Calculated properties

compound	space group	system	method	remark	result
Zr2Ti2VC5	R-3m	-	DFT (LDA)	-	mean density of states in a window of roughly ±0.4 eV centred on EF 0.277 states/eV per atom
Zr3O2	R-3c	(10-11) surface, 13.8 Å film	DFT-PBEsol	-	E_vac − EF 2.95 eV
Ti₆IrCo(100) slab	I4/mmm, No. 139	6.4 Å film	DFT-PBEsol	-	surface energy σ 2.07 J/m2
Y₆In₂C	Fm3̄m, No. 225	P at the C position, 1 in 4	DFT-PBEsol	-	mean density of states in a window of roughly ±0.4 eV centred on EF 0.680 states/eV per atom
Ca2MgO3	P-3m1	(11-20) surface, 9.7 Å film	DFT-r2SCAN	-	calculated smallest direct gap 2.864 eV
Ca₄Mg(110) slab	I4/m, No. 87	6.8 Å film	DFT-HSE06	-	calculated band gap Eg 0.00 eV
BaTlAs	P3m1	(11-20) surface, 6.9 Å film	r2SCAN+D4	-	calculated band gap Eg 0.84 eV
stishovite (SiO2)	P42/mnm	Cd substituting for Si, 1 in 16	DFT-r2SCAN	-	a 4.244 Å; unit-cell edge length c 2.701 Å; average nearest-neighbor distance at the 6-coordinate dopant site 2.038 Å; relative change in volume per atom 4.090 %
La₅AgSn₂	I4/mmm, No. 139	-	DFT-HSE06	-	mean density of states in a window of roughly ±0.4 eV centred on EF 0.882 states/eV per atom
RbCu2Br3	Cmcm	I substituting for Br (4-fold site), 1 in 12	DFT-HSE06	-	a 10.21 Å; b 13.17 Å; unit-cell edge length c 5.426 Å; relative change in volume per atom 1.367 %
FeRh₄Si₂	R3̄m, No. 166	Ni at the Fe position, 1 in 4	DFT-PBEsol	-	substitution energy -0.02 eV
CrAl₁₂	-	(001) thin film, about 8 Å thick, with Zn for the outermost Al	DFT-HSE06	doubtful	E_vac − EF 4.10 eV